Simulation summary

| Formula | Symmetry | Functional | Mean atomic volume [Å3/atom] |
|---|---|---|---|
| LiPrO2 | P21/c | MACE-MPA-0 (machine-learned potential) | 12.9 |